Computed values

compound, space group, functional, remark, E_form [eV/atom]
copper zirconium tin selenide Cu4ZrSnSe6, #8, DFT-r2SCAN, -, -0.54
NdSF, #129, DFT-PBEsol, -, -3.01
magnesium mercury tin phosphide MgHgSn2P4, #82, PBEsol+D3, -, -0.19
Ca2Mg2AgAu3Zn2, #5, DFT-PBEsol, -, -0.46
SnGeIn2O5, #156, DFT-HSE06, doubtful: it includes the strain energy of another functional's geometry, -1.02
strontium ruthenium aluminum sulfide Sr2RuAlS6, #225, DFT (LDA), doubtful: it includes the strain energy of another functional's geometry, -1.07
MgLaPd intermetallic, #189, DFT-r2SCAN, -, -0.68
Mn2Co4AlSn intermetallic, #166, DFT-PBEsol, -, -0.22
iron niobium sulfide FeNb2S6, #9, HSE06+D3(BJ), doubtful: it includes the strain energy of another functional's geometry, -0.95
Zn2In2S2Se3, #164, r2SCAN+D3(BJ), -, -0.69
Ba2MnSO6, P4/mmm, r2SCAN+rVV10, not the ground state, -2.08
AlB3N3As, P-6m2, rev-vdW-DF2, -, 1.79
magnesium indium iron chloride MgInFeCl6, #149, DFT-PBEsol, -, -1.16
IrPtGe2Si2, #166, DFT-HSE06, doubtful: it includes the strain energy of another functional's geometry, -0.44
Li2Sn3GeTe6, C2/m, DFT-PBEsol, -, -0.40
IrTeBr, #160, RPA@r2SCAN, doubtful: it includes the strain energy of another functional's geometry, -0.32